First-principles data

Task: estimate the LAK on r2SCAN geometries result for an O atom (bonded to 1 In, 2 Ga and 1 Zn; to 1 In, 1 Ga and 1 Zn without the defect; 3.60 Å from the defect) at an O vacancy holding one H (charge -1; as H on metal; the missing O was bonded to 1 In, 1 Ga and 2 Zn; nearest metals Zn at 1.6 Å, Zn at 1.9 Å, Ga at 2.2 Å, In at 2.6 Å and Ga at 3.0 Å) in a-InGaZnO4 obtained at a quenching rate of 3 K ps⁻¹ (remark: such values missed their lab check; a learned potential made the glass; metals trap two of the electrons, and in HSE06 such forms are almost never as stable as charge +1).
Answer: ¹⁷O quadrupolar coupling constant C_Q -2.01 MHz

Q: What does ωB97X-D3(BJ) give for gaseous BaCl⁻ (singlet, anion of: barium monochloride)?
A: The Ba partial atomic charge (Hirshfeld) is -0.47 e and the Cl partial atomic charge (Hirshfeld) is -0.53 e.